At the r²SCAN level, CoTi3S6 in P-31c, No. 163 shows an E_f of -1.41 eV/atom. At the r²SCAN level, K2EuP4O12 in I-4 shows an E_f of -2.58 eV/atom. At the r²SCAN level, BaMg2N2 in P-3m1 shows an E_f of -0.75 eV/atom. At the r²SCAN level, Ag2PtCl2F4 in C2/m, No. 12 shows an E_f of -1.17 eV/atom. At the r²SCAN level, Ba3Sr6Ca2 in C2/m, No. 12 shows an E_f of 0.03 eV/atom. At the r²SCAN level, barium yttrium tantalate in C2/m, No. 12 shows an E_f of -3.48 eV/atom. According to r²SCAN, Sc6MnRu5 in Immm, No. 71 has an E_f of -0.54 eV/atom. At the r2SCAN+rVV10 level, C2H16B9N in P21, No. 4 shows an E_f of -0.07 eV/atom. At the r2SCAN+rVV10 level, Cs2SeCl4 in I4/mmm, No. 139 shows an E_f of -1.54 eV/atom. According to r²SCAN, Er3FeGe3 in Cmcm, No. 63 has an E_f of -0.74 eV/atom. According to r²SCAN, ordered ZnGa0.8Al0.2 in Pmmn, No. 59 has an E_f of 0.08 eV/atom. At the r2SCAN+rVV10 level, Rb3CaSn2Br9 in P-3m1, No. 164 shows an E_f of -1.56 eV/atom. At the r²SCAN level, CuAuTe2Se2 in P2/c, No. 13 shows an E_f of -0.09 eV/atom. According to r²SCAN, BaPb3Br4F4 in P4mm, No. 99 has an E_f of -2.24 eV/atom. At the r2SCAN+U+rVV10 level, Rb2TlMoBr6 in Pmmn, No. 59 shows an E_f of -1.32 eV/atom. At the r²SCAN level, Ni3Cu2Al3 in P-1, No. 2 shows an E_f of -0.40 eV/atom. At the r²SCAN level, Pr3Ir4Ge13 in Pm-3n, No. 223 shows an E_f of -0.49 eV/atom. At the r²SCAN level, YRh2Zn in P4/mmm, No. 123 shows an E_f of -0.68 eV/atom. According to r²SCAN, Ti4FeSb2 in I4/mcm, No. 140 has an E_f of -0.46 eV/atom. According to r²SCAN, Sc2Rh4Ga3 in C2/m, No. 12 has an E_f of -0.87 eV/atom. At the r²SCAN level, BiCu6Se6 in Pnma shows an E_f of -0.21 eV/atom. At the r2SCAN+rVV10 level, RbPaBr5 in C2/c, No. 15 shows an E_f of -1.76 eV/atom. At the r²SCAN level, V2FeCoIr2Al2 in P-4m2 shows an E_f of -0.61 eV/atom. According to r2SCAN+rVV10, B2 uranium antimonide has an E_f of -0.54 eV/atom. Experiment gives USb (Fm-3m) a formation enthalpy of -138.5 kJ/mol (298.15 K, direct reaction calorimetry). According to r2SCAN+rVV10, In6SnTe10 in C2, No. 5 has an E_f of -0.40 eV/atom. At the r²SCAN level, La4Zn3 in R-3m, No. 166 shows an E_f of -0.22 eV/atom. At the r2SCAN+U level, Ba2CaCuSb2F14 in C2/c, No. 15 shows an E_f of -3.16 eV/atom. According to r2SCAN+rVV10, Rb2PoSe4 in C2/m, No. 12 has an E_f of -0.77 eV/atom. According to r²SCAN, Ca8Au2In in C2/m has an E_f of -0.45 eV/atom. At the r2SCAN+rVV10 level, Tl2ZrBr5F in I4mm, No. 107 shows an E_f of -1.63 eV/atom. According to r²SCAN, Ba3Pd3Au2 in Cmcm, No. 63 has an E_f of -0.65 eV/atom. At the r²SCAN level, LiCaPuO5 in C2/c shows an E_f of -2.65 eV/atom.